Zn3V2O8 (R-3m), +2% biaxial strain in the (0001) plane | PBEsol | elastic strain energy: 4.789 meV atom⁻¹ | average in-plane stress (tensile positive): 3.862 GPa
orthorhombic ordered In₀.₈₇₅Al₀.₁₂₅Sb (Amm2), -3% uniaxial strain along [010], other dimensions held | PET-OMat-S (machine-learned potential) | elastic strain energy: 6.872 meV atom⁻¹ | stress along the uniaxial loading direction (positive for tension): -2.072 GPa